Computed values

## GeO(SO₄) [No. 15]
HSE06 results
calculated lowest direct bandgap: 5.68 eV

## PbGeO₃ (lead metagermanate) [No. 148], (0001) surface
r2SCAN+rVV10 results
semi-local DFT ionization potential (IP): 4.90 eV
electron affinity at the semilocal level: 1.72 eV

## GdNiGe₃ [No. 65]
r2SCAN results
volume: 18 Å³ per atom

## Pd₂B(010) surface [No. 58]
r2SCAN+rVV10 results
vacuum work function: 4.6 eV

## SnGeS2 [Pmc21], (010) surface
r2SCAN+rVV10 results
semi-local DFT ionization potential (IP): 4.65 eV
electron affinity at the semilocal level: 3.64 eV

## SrZrTeO₆(0001) surface [No. 149]
r2SCAN+rVV10 results
valence band maximum below the vacuum level: 5.2 eV

## In₂HfI₆ [No. 14]
r2SCAN+rVV10 results
calculated energy band gap: 1.8 eV

## Li₂Ba₂Ge₃ [No. 63]
PBE results
density ρ: 4.54 g/cm³
energy relative to competing phases: 39 meV per atom
cohesive energy: 3.08 eV/atom
D(E_F): 0.68 per eV per atom

## TlAlO₂(110) surface [No. 122]
DD-RSH-CAM, with the vacuum from r2SCAN results
ionisation energy (DD-RSH-CAM): 6.43 eV
DD-RSH-CAM electron affinity: 1.99 eV

## TlPbOF [No. 129]
r2SCAN+rVV10 results
ΔE_f: -1.6 eV/atom

## BaSrLaCu2O6 [I4mm], no spin
r2SCAN results
density ρ: 6.38 g/cm³
cohesive energy: 5.17 eV/atom
D(E_F): 0.326 per eV per atom

## H–Ge₂Si₂–H (strain ε = −2.5%, electron concentration n_s = 2.2×10¹³ cm⁻²)
VASP (PBE, rigid bands) results
ΔE_g (Stark): 108 meV
gate voltage: 2.72 V
t_CET: 1.70 nm

## KVF₆ (potassium hexafluorovanadate(V)) [No. 166]
r2SCAN results
self-trapping energy E_ST of a hole: 1.46 eV
self-trapped hole level depth: 3.41 eV

## 50 nm of Ge with 2×10¹⁹ cm⁻³ P on 1×10¹⁷ cm⁻³ Ga, after 10000 s at 525 °C
VASP (PBE) results
active surface doping concentration: 1.87 10¹⁹ cm⁻³

## YZrOs₄ [No. 164]
PBE results
density ρ: 14.87 g/cm³
energy relative to competing phases: 8 meV per atom
cohesive energy: 7.67 eV/atom
D(E_F): 0.92 per eV per atom

## LaRh₂Ge₂(001) surface [No. 139]
r2SCAN results
surface energy per unit area: 1.2 J m-2

## B-type CoSi₂/Si (1/3 Sb in plane 2, doping 3 × 10²⁰ cm⁻³)
PBEsol results
work of separation per unit area: 2.85 J m-2
depth of E_F in the slab's own bands: 0.00 eV

## threefold vacancy beside Sr in HfO2 at Δμ(O) = −2 eV
HSE06 results
correlation energy (U): 0.938 eV
binding energy: 1.79 eV

## Na-doped SnSe (10^18.8 cm⁻³) grown at 700 °C with an anion share of 1
Our DFT code (r2SCAN) results
log₁₀ of the valence-band hole concentration in cm⁻³: 20.40
acceptor level E_A: 0.00104 eV
log10 of the number of compensating elementary charges per cm³: 15.6
supersaturation of the dopant: -0.467 eV

## Ca₂NdMg₄Ge₄ [No. 71]
PBEsol results
volume: 22 Å³ per atom

## ThCl (thorium monochloride) [No. 166]
optB86b-vdW results
net magnetic moment μ: 0.0 μB per atom

## ZrTi₂Ga [No. 63], compare: mixture
RPBE against the same mixture results
RPBE energy relative to the mixture of competing phases: 13 meV per atom

## tetragonal barium cyanamide
r2SCAN results
ΔE_f: -0.9 eV/atom
measured: BaCN2 (phase not stated): formation enthalpy = -63.6 kcal/mol, or -0.689 eV/atom (298 K)

## Rh₅AuAl₄ [No. 123]
r2SCAN results
ΔE_f: -0.9 eV/atom